Crystal  Space group  System  Theory  Result
ordered CeAlGe₀.₅Si₀.₅  Imm2  uniaxial [001] strain of -1%  MACE-MPA-0 (machine-learned potential)  cell volume per atom 21.7 A^3/atom
Al2 N3 Sc1  P3m1  uniaxial [11̄00] strain of +3%  GGA-PBEsol  a-axis lattice constant 3.304 Å; length of lattice vector c 15.22 Å; theoretical density 3.313 g/cm³; average nearest-neighbor distance 1.923 Å; shortest bond length from N to its first coordination sphere 1.884 Å; maximum first-shell N–neighbour separation r_max 2.146 Å